r2SCAN+SOC gives the neutral Ge_Pd defect in PdGeTe (P2_13, cubic) (24-atom cell) a density of states within about 0.4 eV of the Fermi energy of 0.323 states/eV per atom.
PBEsol gives RhMgF6 (R-3, rhombohedral) a density of states within about 0.4 eV of the Fermi energy of 0.623 states/eV per atom, a degree of spin polarisation around EF of -58.32 % and a largest atomic spin magnetic moment of 0.574 μB.
mBEEF predicts that the neutral Ca_Cu defect (site 1 of 3) in GaCu4Ca2Si3 (P-4m2, tetragonal) (30-atom cell) has a density of states within about 0.4 eV of the Fermi energy of 0.366 states/eV per atom.
r²SCAN gives the Cl_Te defect in Nb3Te (Pm-3n, cubic) (1 in 16) a density of states within about 0.4 eV of the Fermi energy of 0.512 states/eV per atom.
LDA predicts that GaIn5Y6 (Cmmm, orthorhombic) has a density of states within about 0.4 eV of the Fermi energy of 0.617 states/eV per atom.
r²SCAN predicts that the Sn_Al defect (site 1 of 3) in Al3ZnCu4 (Pmma, orthorhombic) (1 in 12) has a density of states within about 0.4 eV of the Fermi energy of 0.205 states/eV per atom.
HSE06 gives the W_Mo defect in MoVSb4 (Cm, monoclinic) (1 in 6) a density of states within about 0.4 eV of the Fermi energy of 0.311 states/eV per atom.
HISS gives the Mn_Cu defect in Cu4Ag (C2/m, monoclinic) (1 in 24) a density of states within about 0.4 eV of the Fermi energy of 0.206 states/eV per atom, a degree of spin polarisation around EF of -5.03 %, a cell spin magnetic moment of 4.641 μB and a largest atomic spin magnetic moment of 4.481 μB.